Simulation summary

1. orthorhombic RhPt₂B (space group Pmmn): PBEsol (remark: without LO-TO splitting) highest-frequency Γ mode without LO–TO splitting 522 cm-1